Computed values

DFT-r2SCAN predicts that a (110) film of Ca2Pd3 (about 9 Å thick, with Sr for the outermost Ca) has a work function Φ of 3.11 eV.

DFT-PBEsol gives the (110) facet of Nb5Mo4Al [P4/mmm] (9.1 Å film) a work function Φ of 4.64 eV.

DFT-r2SCAN predicts that the (001) facet of BaAgSi [P213] (10.2 Å film) has a work function Φ of 3.28 eV.

r²SCAN+D3(BJ) predicts that the (11-20) facet of Mg2Pd3Sb [P-3m1] (4.5 Å film) (remark: doubtful) has a work function Φ of 4.08 eV.

DFT-PBEsol predicts that the (010) surface of Ru2Co3Ni2 [Cm] (3.6 Å film) has a work function Φ of 4.97 eV.

DFT-r2SCAN gives Sb substituting for Sn in a sheet of SnO2 (1 in 12) (remark: doubtful) a work function Φ of 5.14 eV.

DFT-HSE06 gives the (10-10) facet of CaCu2Ge [P63/mmc] (3.6 Å film) (remark: doubtful) a work function Φ of 3.13 eV.

DFT (LDA) gives the (010) facet of Zr5In [Cmmm] (20.4 Å film) a work function Φ of 4.27 eV.

HISS gives the (010) facet of Hf3Ti2TaN6 [C2/m] (4.7 Å film) a work function Φ of 3.20 eV.

DFT-r2SCAN predicts that the (110) facet of TiIr8 [I4/mmm] (23.0 Å film) has a work function Φ of 5.25 eV.

DFT-r2SCAN predicts that the (100) facet of FePdNi4 [C2/m] (15.1 Å film) has a work function Φ of 4.40 eV.

DFT-PBEsol predicts that the (111) facet of L12 PtCu3 (8.5 Å film) has a work function Φ of 5.10 eV.

DFT-r2SCAN gives the (100) surface of PdAuAgIn [I-4m2] (6.2 Å film) a work function Φ of 4.42 eV.

DFT-PBEsol gives the (110) surface of Ru4FeAl5 [P4/mmm] (4.2 Å film) a work function Φ of 4.75 eV.

DFT (LDA) gives a (001)-oriented film of Ag4Cu (about 11 Å thick ({103} on the underlying tetragonal axes)) a work function Φ of 4.61 eV.

DFT (LDA) predicts that a sheet of Ta3CSe3 [R-3] (2 layers) has a work function Φ of 4.88 eV.

DFT-HSE06 predicts that a (100)-oriented film of RhPt5 (about 10 Å thick, with Pd for the outermost Pt) has a work function Φ of 5.10 eV.

DFT-PBEsol gives the (11-20) facet of BaIrNiZn [R3m] (4.3 Å film) a work function Φ of 3.65 eV.

vdW-DF3-opt1 predicts that a (10-10)-oriented film of Ti3Ni3GeSi2 (about 10 Å thick (on the ordered crystal's own axes)) has a work function Φ of 3.85 eV.

DFT-HSE06 predicts that the (110) facet of In2SbSe [P4/mmm] (5.9 Å film) (remark: doubtful) has a work function Φ of 4.78 eV.

DFT-r2SCAN gives the (100) facet of Ti2Co [I4/mmm] (11.8 Å film) (remark: doubtful) a work function Φ of 3.64 eV.

DFT-r2SCAN gives the (001) surface of Ta4Nb [I4/m] (11.5 Å film) a work function Φ of 3.69 eV.

DFT-PBEsol gives the (001) surface of InSn2 [I4/mmm] (22.1 Å film) a work function Φ of 4.10 eV.

r²SCAN+SOC gives the (10-10) surface of ScCuGe [P-62m] (11.1 Å film) a work function Φ of 3.10 eV.

rMS-RPBEl gives a (110)-oriented film of MgRu2Al3 (about 9 Å thick (on the ordered crystal's own axes)) a work function Φ of 4.27 eV.

DFT-HSE06 predicts that the (010) surface of Hf2Ti3Ge4 [P21/c] (6.8 Å film) has a work function Φ of 3.31 eV.

r²SCAN+D3(BJ) predicts that the (110) facet of ScHfIrCu [F-43m] (9.1 Å film) has a work function Φ of 3.84 eV.

DFT-PBEsol gives the (100) facet of Cr3Rh4 [I4/mmm] (3.9 Å film) a work function Φ of 4.50 eV.

SCAN+rVV10 gives the point defect Pb_Sb (site 4 of 6) in a sheet of Sb2SSeTe (1 in 18) (remark: doubtful: the cells may differ in a second way, such as a distortion that only some of them made, so their differences needn't come from the stated change) a work function Φ of 5.79 eV.

DFT-r2SCAN predicts that the (100) facet of CaAu2In2 [I4/mmm] (4.3 Å film) has a work function Φ of 4.04 eV.

DFT-HSE06 gives the (110) facet of orthorhombic Ti3Sn (10.0 Å film) a work function Φ of 4.62 eV.

N12 gives the (001) facet of NiFe2Se4 [C2/m] (15.6 Å film) a work function Φ of 4.63 eV.